DFT results

| formula | symmetry | system | functional | 3D migration energy barrier Em [eV] |
|---|---|---|---|---|
| Ge | Fd-3m | Ga migration by the interstitial mechanism, diamond-cubic, charge +1 | r2SCAN | 1.13 |